Calculated properties

aqueous cleavage of the Zn-O bond of Zn(OH)(H2O)2-OGa(OH)2(H2O) (a cluster model of an oxide of In, Ga, Zn or Sn, such as IGZO or ITO) by F⁻, plus 3 explicit H2O, etchant conc. 1 M, route beginning with attachment of the incoming group to the metal by ωB97M-V/C-PCM//B3LYP-D4 (remark: this method missed its lab check; the change with temperature is unreliable; the metal has fewer neighbors than in many solids, so may react far more easily than its film; the metal may hold too few waters; ωB97M-V's barriers on metals are below measured ones; forms with a further bridge, which can be much lower, were left out) → common logarithm of the transition-state theory (TST) rate per bond per second in 1 molar etchant at 80 °C 8.7
3C-silicon carbide in F4̄3m, No. 216, vacancy–oxygen defect pair (VC–OC), 3C polytype, charge +1, spin 1/2, about Cs symmetry, nucleus: Si with 4 C at 1.88 to 1.89 Å, 3.05 Å from the atom with the most spin, mean of 2 alike by DD-PBE0 on HSE06 geometries (remark: the isotropic part lacks core polarization) → isotropic part of the ²⁹Si hyperfine tensor -16.3 MHz, A_dip(²⁹Si) (A∥ = A_iso + 2A_dip) -2.37 MHz
gas-phase dissociative electron attachment e⁻ + Ir(allyl)(CO) → Ir(CO)⁻ + allyl by CCSD(T)//ωB97X-D3(BJ) (remark: not checked against measurements) → E_th (thermochemical, 0 K) 1.58 eV
clean molybdenum (110) surface, reaction Mo(CO)6 → Mo(CO)5* + CO* at a full inhibitor layer of pyrrole (bound by pyrrole → C4H4N* + ½ H2; 4.6 per nm²), surface cell area 1.54 nm², p = 10 Pa by transition-state theory on r²SCAN+rVV10 (remark: not checked against measurements; a structure isn't fully relaxed; from a constrained structure, not a true saddle; the final products' energy is unknown; with estimated vibrations) → log10(net TOF / s⁻¹) at 150 °C, without competing reactions -40.6, log10(net TOF / s⁻¹) at 250 °C, without competing reactions -33.5, log10(net TOF / s⁻¹) at 350 °C, without competing reactions -28.7
near-interfacial V_O in an amorphous HfO₂/InGa₃Zn₂O₈ bilayer, both layers amorphous, 1.7 Å into the amorphous InGa3Zn2O8 from interface 2, total charge +1, reaction: H in the O vacancy → the vacancy + H on a nearby anion by HISS (remark: one path at one site in one model; more than one step, with one saddle converged; not checked against measurements) → energy barrier from the initial state to the transition state 1.21 eV, energy of the transition state relative to the final state 1.46 eV
near-interfacial V_O in Si₀.₇₅Ge₀.₂₅(001)/SiO₂/HfO₂ (Si₀.₇₅Ge₀.₂₅ pseudomorphic to Si), 0.3 Å into the Si0.75Ge0.25 from interface 1, the upper (001) face of Si0.75Ge0.25 against SiO2, total charge 0, reaction: among the atoms of Si-Si + HCl, a step that breaks Si-Si and O-H and forms Si-H and Si-H by HSE06 (remark: one path at one site in one model; a more direct path may be much lower; not checked against measurements) → transition-state energy, E_TS, with the bare neutral site and HCl in the gas phase as the energy zero 1.12 eV
O vacancy near the interface of HfO₂ on SiO₂ on Si(001), 0.1 Å into the amorphous HfO2 from interface 2, the first interface of SiO2 with HfO2, at a site bonded to 2 Hf + 1 Si by HSE06 (remark: one site in one model; the glass itself may hold the carrier; a nearby site is lower; a lower state of another sort isn't counted; the defect moves or rebonds away from this site; includes a wider rearrangement of the stack; not converged with the cell's size; a lower structure may be missing; this method missed its lab check; includes rebonding) → offset ΔQ of the potential energy minima in the configuration coordinate diagram, +2/0 27.1 amu^½ Å
Sr-doped tetragonal (P42/nmc) ZrO₂ with Sr on 3.12% of cation sites and compensating vacancies on 1.56% of O sites, σ = 0, single SQS configuration, Zr₃₁SrO₆₃ by PBEsol (remark: the same calculation in r2SCAN+rVV10 missed its lab check; functionals disagree widely) → average clamped static dielectric constant 56.5, lowest eigenvalue of the clamped static dielectric tensor 22.7, intermediate principal static κ at fixed strain 70.8, largest eigenvalue of the static dielectric tensor at fixed strain 76.1
aqueous cleavage of the Si-O bond of Si(CH3)3-OSi(OH)3 (a cluster model of a silylated oxide or low-k film) by H3PO4 with H3O⁺, direct reaction with 1 M pre-associated etchant without forming an adduct, 3 extra explicit solvent waters by ωB97M-V/C-PCM//B3LYP-D4 (remark: this method missed its lab check) → activation free energy at 25 °C (largest rise from the reactants or any earlier minimum) 96.6 kJ/mol, base-10 logarithm of the per-bond Eyring rate in s⁻¹ at 25 °C and a pre-associated etchant concentration of 1 mol L⁻¹ -4.1
gas-phase reaction Al(N(CH3)2)2(EtCp) → AlH(N(CH3)2)(EtCp) + CH3NCH2 by CCSD(T)//PBE0-D3(BJ) (remark: the same calculation in ωB97M-V missed its lab check on main-group barriers) → transition-state enthalpy relative to reactants at 298 K, one step 179.8 kJ/mol
the reaction cyclo[CH(O)CHCHCHCHCH]* → C6H6* + O* on Ir(111) by RPBE//rev-vdW-DF2 → intrinsic activation energy of the surface step, from the adsorbed reactant 1.35 eV
interstitial H at the (011) twin boundary in C54 TiSi2, one solute atom per 1.13 nm², with a the shortest axis and c the longest by RPBE (remark: not checked against measurements) → lowest segregation energy relative to an interstitial site in bulk TiSi₂ (negative = favored) -0.44 eV
CdTe in F-43m, Sb on Te's site at the perfect screw dislocation, Burgers vector 1/2⟨110⟩, line along ⟨110⟩, core structure: shuffle set, in the middle of a six-membered ring, one defect per 18.5 Å of line by HSE06 on r²SCAN geometries (remark: not checked against measurements) → thermodynamically stable defect charge state at the core, midgap Fermi level 1 e, ground-state charge of the defect in bulk material away from the dislocation, E_F at the middle of the band gap -1 e, +1/-1 charge-state transition energy at the dislocation core, referenced to the bulk valence band edge 1.01 eV, Fermi level above the bulk VBM at which the defect in the bulk changes between charge states 0 and -1 0.34 eV
an O vacancy near the interface of orthorhombic Hf0.5Zr0.5O2(100) on amorphous SiO2, 4.5 Å into the orthorhombic Hf0.5Zr0.5O2 from interface 1, at a site bonded to 2 Hf + 1 Zr, Fermi level at the VBM of orthorhombic Hf0.5Zr0.5O2, against O2 molecules by r2SCAN (remark: one site in one model; not checked against measurements) → formation energy (q = +2) 0.06 eV, formation energy (q = +1) 3.28 eV, formation energy (q = 0) 6.73 eV
gaseous CHCl=CHCl⁺, doublet, cation of: (Z)-1,2-dichloroethylene by ωB97X-D3(BJ) (remark: the ion is twisted about the double bond) → net charge on each Cl atom from Hirshfeld population analysis 0.28 e, net Hirshfeld charge on each CH fragment 0.21 e, Hirshfeld spin population ρ_spin of each Cl 0.23, Hirshfeld spin population per CH group 0.26
a-InGaZnO₄ cooled at a rate of 270 × 10¹² K/s, O atom (bonded to 1 In and 3 Zn; 3.17 Å from the defect) at an O vacancy holding one H (charge +1; as H on metal; the missing O was bonded to 2 In and 1 Ga; nearest metals Ga at 1.9 Å, In at 2.3 Å, In at 2.6 Å, Zn at 2.8 Å and In at 3.1 Å) by HSE06 on r²SCAN geometries (remark: such values missed their lab check; a learned potential made the glass; the sign means little, as η is near 1) → C_Q(¹⁷O) -2.71 MHz